First-principles data

crystal  symmetry  system  theory  remark  electron effective mass [m_e]
tetragonal CaAl2HfO6  P4/mmm  at the lattice parameters of SrAl2HfO6  PBEsol  -  0.57
tetragonal Sr2HfTiO6  P4/mmm  P = 3 GPa  mBJ  doubtful  0.91
Hf3ZrO8  P-4m2  +1.6% biaxial strain in the (100) plane  AM05  -  0.98
CdZn2S3  P3m1  -1.2% uniaxial strain along [1-100]  TPSS  -  0.16
cubic ZrO2  Fm-3m  -  AM05  -  0.76
monoclinic Mg5ZnS6  C2/m  -  r2SCAN  -  0.42
In3Al3PAs5  P3m1  +3% biaxial strain in the (0001) plane, other dimensions held  LDA  doubtful: the gap is so narrow that the bands may be inverted  0.03
orthorhombic Pb2SbTaO6  Amm2  -  AM05  -  0.52
cubic ordered Sc0.75Al0.25N  P-43m  -  WC  -  0.49
Cd2MnZnS4  Cm  -  PBE  -  0.12
Cu2S  P43212  +1% uniaxial strain along [110]  LDA  -  0.25
tetragonal Cs2Pb2Cl3Br3  P-4m2  (001) plane strained biaxially by +1%  PBEsol  -  0.23